α-cristobalite SiO2(101) with 4.9 single silanols per nm², band of the Si-O stretch of OH bonded to Si (the lower in wavenumber of 2 such; one mode per cell) at the reacting site before the step O-Hf(C5H5)(NMe2)2* → O-HfH(C5H5)(NMe2)* + MeN=CH2 (earlier: HfCp(NMe2)3 binds at O-H and loses NMe2 as HNMe2), 1.6 nm² cell; PBEsol (remark: not checked against measurements; rough, from few k-points); IR intensity per cell summed over both in-plane directions: 150 km/mol